{"compound": "hydroxylated wurtzite ZnO(0001), with 5.6 bridging OH per nm²", "system": "surface Zn atom (bonded to 3 O, and to N of the adsorbate; 1.2 Å below the adsorbate-free surface's top heavy atom) beside the adsorbed product of the step O-H* + SnMe(NMe2)3 → O-SnMe(NMe2)2* + HNMe2, coverage 0.92 per nm²", "method": "r2SCAN ΔSCF on r2SCAN+rVV10 geometries", "remark": "its lab check passed, but had no case like this; the slab has an unscreened polarization field; the slab's own field lowers the top's lines by roughly 0.2 eV against the substrate's; its calibration, in a metal, may not carry over; the product may have lower forms", "core-level Zn 2p3/2 binding energy (from the vacuum level of the adsorbate-free surface, calibrated to one measured line) [eV]": 1024.16}